Calculations on Ca2PbO3 (P2_1/m) with r2SCAN+rVV10 yield a calculated energy band gap of 1.7 eV.